First-principles data

r2SCAN + T-matrix and Boltzmann transport gives Hf at the Ga position (HfGa) in Ga1 N1 (charge +1, no free-carrier scattering, 1e20 defects/cm³) (remark: this method missed its lab check on dopants that give free carriers) a mean phonon-defect scattering rate from the mass change alone (1 THz) of 0.12 ns⁻¹, a mean phonon-defect scattering rate from the mass change alone (1.5 THz) of 0.77 ns⁻¹, a mean phonon-defect scattering rate from the mass change alone (2 THz) of 3.4 ns⁻¹, a mean phonon-defect scattering rate from the mass change alone (3 THz) of 61 ns⁻¹, a mean phonon-defect scattering rate from the mass change alone (4 THz) of 83 ns⁻¹ and a mean phonon-defect scattering rate from the mass change alone (6 THz) of 32 ns⁻¹.
DFT (PBEsol) predicts that Nb1 O3 Sr1 (Pnma) (r2SCAN structure, axes a < c < b) has a ballistic conductance per area (across the (111) plane) of 0.499 ×10¹⁵ S/m².